Calculated properties

Within LAK on r2SCAN geometries, an O atom (bonded to 2 In and 1 Ga; 3.81 Å from the defect) at an O vacancy with one H 2.3 Å away (charge +1; as H on metal; the missing O was bonded to 1 In, 1 Ga and 1 Zn; the metals nearest to the vacant site are In at 2.1 Å, Zn at 2.4 Å, Ga at 3.3 Å, In at 3.5 Å and Zn at 3.7 Å) in a-InGaZnO4 at a low density of 5.24 g/cm³ (remark: such values missed their lab check; a learned potential made the glass; includes a lasting rearrangement of the glass) is found to have a nuclear quadrupole coupling constant C_Q of ¹⁷O of 4.14 MHz.
Within r2SCAN with HSE06 band edges, substitutional ruthenium on the tin site (RuSn) in inverse spinel Zn2SnO4 (space group P4_122) (using elemental reference phases for the atomic chemical potentials) (remark: not checked against measurements) is found to have a formation energy with the Fermi level at midgap of 1.98 eV and a most stable charge state with the Fermi level at midgap of 1 e.
A Zn atom (with a share of the trapped electrons; neighbours O at 2.00, 2.04 and 2.09 Å; nearest metal Ga at 2.37 Å; 5.36 Å from the defect) at an O vacancy holding one H (charge -1; as H on metal; the missing O was bonded to 2 Ga and 2 Zn; nearest metals Zn at 1.8 Å, Zn at 2.2 Å, Ga at 2.7 Å, Ga at 3.1 Å and Ga at 3.4 Å) in amorphous In-Ga-Zn oxide (In:Ga:Zn = 1:3:6) was studied in LAK ΔSCF on r2SCAN geometries (remark: not checked against measurements; a learned potential made the glass; it may ionize in a larger cell; metals trap two of the electrons, and in HSE06 such forms are almost never as stable as charge +1; without the cell's charged background, about 0.2 eV higher per unit of positive charge), where its Zn 2p core-level shift (CLS) from the mean Zn binding energy in the pristine film equals -0.13 eV.
H2PO4⁻-induced Si–N scission of Si(OSiH3)2(NH2)-NHSiH3 (SiON cluster model) in water (associative pathway, 3 additional explicit waters, etchant concentration 1 mol/L) was studied in ωB97M-V/SMD//B3LYP-D4 (remark: this method missed its lab check; no saddle was found, so a constrained structure stands in for it), where its TS1 electronic energy relative to the free reactants (Si-O bond forms) equals -38.1 kJ/mol.
Within r²SCAN, the recoil ejection of F from the surface of fluorinated monoclinic HfO2(001), with 7.6 bridging F per nm², then modified (added HF: 0.9 per nm²) (kick along the outward normal to the F atom, which has 1 F-Hf bond to the surface and is outermost, 1.06 nm² cell at 0 K) is found to have an initial length of the F–Hf bond to the surface of 1.92 angstrom, an atoms-in-molecules (AIM) charge on the kicked F before the impulse of -0.69 e and an average Bader charge on the bonded Hf neighbours prior to recoil of 2.72 e.
Within DD-r2SCAN, C on N's site next to C on Si's site in β-Si3N4 (space group P63/m) (in its lowest form at each charge) (remark: not checked against measurements) is found to have a P_min (q = -1, EF at VBM), lowest principal value of the elastic dipole tensor Pij (P > 0 for expansion) of -11.6 eV, a second-largest principal value of the elastic dipole tensor Pij at q = -1 with the Fermi level at the valence band edge (positive sign for expansion) of -3.4 eV and a maximum eigenvalue of the elastic dipole tensor Pij for q = -1 and EF = E_VBM (positive = expansive) of 6.9 eV.
A freestanding 0.83 nm (101) film of tetragonal Al3Zr (space group I4/mmm) (D0_23 structure, 17-layer slab, both surfaces Al-terminated, cut plane 0.49 Å above the next Al layer) was studied in r²SCAN, where its relaxed interlayer distance between layers 1 and 2 from the top equals 0.536 angstrom, its relaxed interlayer distance between layers 2 and 3 from the top equals 0.455 angstrom and its relaxed interlayer distance between layers 3 and 4 from the top equals 0.330 angstrom.
the aqueous cleavage of the Si-O bond of Si(OH)2F-OSiH3 (a cluster model of SiO2) by water (no further explicit waters, etchant at 1 mol/L, associative path) was studied in ωB97M-V/SMD//B3LYP-D4 (remark: this method missed its lab check), where its Gibbs free energy of the reactant complex relative to the separated reactants at 25 °C equals 5.4 kJ/mol, its relative Gibbs energy of TS1 (Si-O formation, 25 °C, separated reactants taken as zero) equals 38.9 kJ/mol, its ΔG(separated reactants → intermediate adduct) at 25 °C equals 37.4 kJ/mol, its G_rel of transition state 2 (H transfer and Si–O bond rupture, 25 °C, zero at the isolated reactants) equals 125.7 kJ/mol and its ΔGPC relative to isolated reactants (T = 25 °C) equals 25.9 kJ/mol.
Within r2SCAN+rVV10, a wurtzite Al0.67Sc0.33N(0001) film sandwiched between two Mo(110) electrodes under short-circuit boundary conditions (8 cation planes thick, ordered alloy with zigzag chains of the rarer cation, bcc Mo strained to fit the film, abrupt single-domain model, with 1/3 N removed and 1/3 O added for each outermost cation at its top interface, polarized toward the top interface) (remark: not checked against measurements) is found to have a top-interface CBO shift from the stoichiometric-interface value of -0.57 eV.
Within optB88-vdW//rev-vdW-DF2, the reaction RhCp(CO)2* + H* → Rh(CO)2* + CpH* on Rh(100) (remark: this method puts whole depositions too far uphill; an adsorbate's ring lies on the surface, and has nearly left its metal) is found to have a surface reaction energy ΔE, each adsorbate in its own cell of -0.20 eV.
Within PBEsol on HSE06 geometries, substitutional silicon on the aluminum site paired with substitutional silicon on the aluminum site (SiAl–SiAl) in θ-Al2O3 (space group C2/m) (charge -1, spin 1/2, on the Al site with 4 O at a mean 1.77 Å and the Al site with 6 O at a mean 1.93 Å, about Cs symmetry, nucleus: O with 1 Si at 1.70 Å and 2 Al at 1.82 to 1.88 Å, 1.7 Å from the atom with the most spin, mean of 2 alike) (remark: this charge is never the stable one) is found to have an isotropic hyperfine parameter a for ¹⁷O of -92.6 MHz, a ¹⁷O anisotropic hfi parameter (A∥ − a)/2 of -11.0 MHz, a ¹⁷O CQ of 3.25 MHz and a Voronoi atomic spin population ρ of 0.080 electrons.
The reaction O-InMe2* + glycol → O-InMe(OCH2CH2OH)* + CH4 (co-reactant's ligand exchange; following O-H* + InMe3 → O-InMe2* + CH4; the grafted In is bonded to one O and one OH of the surface) on α-cristobalite SiO2(101) surface with 4.9 single silanol groups/nm² (periodic cell with a 1.63 nm² cross section) was studied in HSE06-D3(BJ)//r2SCAN+rVV10 (remark: r2SCAN+rVV10 missed its lab check on barriers), where its intrinsic activation energy (adsorbed state to transition state) equals 1.23 eV, its transition-state energy relative to the separated reactants equals 0.09 eV and its ΔE‡_rev (adsorbed products → TS) equals 1.19 eV.
A surface O atom (bonded to N of the adsorbate; 2.0 Å above the adsorbate-free surface's top heavy atom) beside reacted NF3 (split into NO (with O from the slab, with no bond to the surface) and 3 × F (on Ga)) on bare (010) β-Ga2O3 (coverage = 0.73/nm2) was studied in r2SCAN ΔSCF on r2SCAN+rVV10 geometries (remark: its lab check passed, but had no case like this; the surface is metastable, as it has a lower form; other products may be lower; less sure, as electrons probably drifted into a level that the hole pulls down), where its O 1s binding energy (referenced to the vacuum level of the adsorbate-free surface, calibrated to one measured line) equals 541.08 eV, its O 1s relative binding energy (substrate line set to zero) equals 4.74 eV and its screening component of the substrate-referenced oxygen 1s binding-energy shift equals -0.23 eV.
The reaction Si-H + H2 → Si-H + H2 of one molecule with one Si-H bond in hydrogenated amorphous silicon carbonitride (a-SiCN:H, 21 at.% H, Si46N32C26H28 cell) (at one 1.47 Å bond picked for a low transition state, with the attacked Si bonded to 1 H, 2 N and 1 C, and the leaving H to 1 Si, with the molecule beside it, before it reacts) was studied in r2SCAN+rVV10 (remark: the glass is a bond-switching model), where its net charge on the attacked Si by Bader partitioning equals 2.85 e, its net Bader charge on the departing H equals -0.67 e, its Bader charge on the attacking H atom of the molecule equals -0.04 e and its Bader charge on the transferred H atom equals 0.01 e.
An O atom (bonded to 1 Ga and 3 Zn; 3.04 Å from the defect) at an O vacancy (charge 0; the missing O was bonded to 1 In and 2 Zn; nearest metals Zn at 1.2 Å, In at 1.8 Å, Zn at 2.5 Å, Zn at 3.3 Å and Zn at 3.3 Å) in amorphous multicomponent oxide with In, Ga and Zn cations in a mole ratio of 2:1:3 was studied in r²SCAN (remark: not checked against measurements; a learned potential made the glass; with the core hole its sign may differ), where its initial-state O 1s binding energy relative to the average for oxygen in the defect-free film equals 0.70 eV and its O 1s binding energy shift without final-state effects, relative to the same atom in the absence of the defect equals 0.19 eV.
Substitutional sulfur on the carbon site paired with hydrogen at an interstitial site (S(C)–H(i)) in 4H-SiC (space group P6_3mc) (quasi-cubic C site, spin moment 0 μB in charge state +3 and 1 μB in charge state +2) was studied in HISS (remark: a lower electronic state was found; it has rearranged away from the named sites; one charge is never the lowest (negative U); the pair isn't bound at some charges; such values missed their lab check), where its Franck–Condon relaxation energy in charge state +3 after a vertical transition from charge state +2 equals 3.04 eV.